With r²SCAN+rVV10, we obtain for monolayer InSe on a polar monolayer of α-In2Se3 (1×1 on 1×1 cells, the polar layer strained to fit) (remark: not checked against measurements) a biaxial strain of the α-In2Se3 layer of -0.56 %, a magnitude of the electrostatic potential step across a lone α-In2Se3 layer on this lattice of 1.373 V and a biaxial strain Δa/a_0 of the InSe sheet of 0.00 %.